Computed values

We ran r²SCAN on hexagonal Au$_3$Ag$_2$In [P$\bar{6}$m2] and found that its density of states within about 0.2 eV of the Fermi level is 0.266 states/eV per atom.